r²SCAN run on ScAlO3 perovskite (space group Pnma) finished: stiffness matrix element C66 = 169 GPa
r²SCAN run on bcc K finished: stiffness matrix element C66 = 2.5 GPa
r²SCAN run on orthorhombic LaGaO₃ (space group Pnma) finished: stiffness matrix element C66 = 99.1 GPa
r²SCAN run on skutterudite IrAs₃ finished: stiffness matrix element C66 = 91.4 GPa
r²SCAN run on Cr₂GaC (space group P6₃/mmc) finished: stiffness matrix element C66 = 85.6 GPa
r²SCAN run on body-centered cubic Na finished: stiffness matrix element C66 = 6.5 GPa
r²SCAN run on C15 ZrFe₂ finished: stiffness matrix element C66 = 95.9 GPa
r²SCAN run on wurtzite CuH finished: stiffness matrix element C66 = 36.6 GPa